{"formula": "KLiCu2Br4", "sg": "No. 23", "case": "+0.5% uniaxial strain parallel to [010]", "xc": "DFT-HSE06", "first-shell Cu bond distance (max.) [Å]": 2.674}
{"formula": "Cu2HgGeS2Te2", "sg": "Fmm2", "case": "-0.8% biaxial strain in the (010) plane", "xc": "DFT-r2SCAN", "first-shell Cu bond distance (max.) [Å]": 2.562, "strain perpendicular to the (010) plane [%]": 0.527}
{"formula": "Ca2Cu4Te3Se", "sg": "Cm", "case": "at 6 GPa", "xc": "DFT-HSE06", "first-shell Cu bond distance (max.) [Å]": 2.873, "relative volume change [%]": -8.734}
{"formula": "GeCu2O4", "sg": "No. 15", "case": "-1.2% uniaxial strain parallel to [100]", "xc": "DFT-HSE06", "first-shell Cu bond distance (max.) [Å]": 1.933, "average transverse strain [%]": 0.851}
{"formula": "wurtz-stannite copper zinc silicon sulfide", "case": "under biaxial strain of +1.5% in the (001) plane", "xc": "DFT-r2SCAN", "first-shell Cu bond distance (max.) [Å]": 2.330, "strain perpendicular to the (001) plane [%]": -0.821}
{"formula": "Cu2CdSnSTe3", "sg": "No. 8", "case": "under 1.5 GPa", "xc": "DFT-r2SCAN", "first-shell Cu bond distance (max.) [Å]": 2.269, "relative volume change [%]": -2.609}
{"formula": "Ba2CuNiO4", "sg": "C2/m", "case": "-1% biaxial strain in the (001) plane", "xc": "DFT-HSE06", "first-shell Cu bond distance (max.) [Å]": 1.950, "strain perpendicular to the (001) plane [%]": 0.623}
{"formula": "K4Cu4SeS3", "sg": "No. 44", "case": "under biaxial strain of +2.4% in the (010) plane", "xc": "DFT-HSE06", "first-shell Cu bond distance (max.) [Å]": 2.499, "strain perpendicular to the (010) plane [%]": -1.308}